Task: estimate the r²SCAN result for HfZrNbTe₆ [No. 156].
Answer: calculated band gap 0.00 eV

Task: estimate the r²SCAN result for La₂EuCaMg₂ [No. 139].
Answer: net moment 1.26 μB/atom

Q: What does PBEsol+D3 give for Zn₃Se₂Te [No. 156]?
A: The energy of formation is -0.41 eV/atom.

Q: What does PET-OMat-S (machine-learned potential) give for Ni₃Sn₄ [No. 12]?
A: The lowest optical phonon at the zone centre (negative if imaginary) is 92.68 cm⁻¹.

Task: estimate the SevenNet-0 (machine-learned potential) result for ZnNiSb₂ [No. 164].
Answer: shear modulus (Hill average) 9.31 GPa, Young's modulus (Hill average) 26.61 GPa, elastic constant C11 85.24 GPa, elastic constant C12 53.90 GPa, elastic constant C13 46.59 GPa and elastic constant C33 98.22 GPa

Task: estimate the r²SCAN result for Al₅P₂AsSb₂ [No. 119] (remark: doubtful).
Answer: hole mass (harmonic mean over directions) 0.296 m_e

Task: estimate the r²SCAN result for Ca4Mg2Sb3As [Cm].
Answer: mean electron mass 0.33 m_e

Task: estimate the r²SCAN result for Zr6NiGa2 [P-62m] (remark: without LO-TO splitting).
Answer: top optical phonon 219 cm-1

Q: What does HSE give for rocksaline MgMoN₂?
A: The calculated smallest direct gap is 2.404 eV.

Task: estimate the GGA-PBEsol result for BePbPAs [No. 24].
Answer: volume 21.7 Å³/atom

Q: What does MACE-MPA-0 (machine-learned potential) give for Ba2LaNbO6 [R-3] (+1.6% biaxial strain in the (0001) plane)?
A: The energy relative to the unstrained cell is 5.424 meV/atom and the mean in-plane stress, positive in tension is 3.241 GPa.

Q: What does r²SCAN+D3(BJ)-ATM give for SrRhO3 [Imma]?
A: The volume is 12.1 Å³/atom.